Simulation summary

When tricarbonyl(trimethylenemethane)ruthenium adsorbed on a full inhibitor layer of acetylacetone (enol) (bound by Hacac + OH* → C5H7O2* + H2O; 3.6 per nm²) on a-Al<sub>2</sub>O<sub>3</sub> (7.2 OH/nm²) (A = 1.11 nm², P = 10 Pa) is calculated with transition-state theory on rev-vdW-DF2//r2SCAN+rVV10 (remark: not checked against measurements; one patch of a glass that a learned potential made; the slab has a lower form; with estimated vibrations), the log10 of the equilibrium fractional coverage by the intact molecule at 250 °C, ignoring reactions is -9.7.